DFT results

In3PbBi in P21/m, monoclinic by LDA → calculated band gap 0.00 eV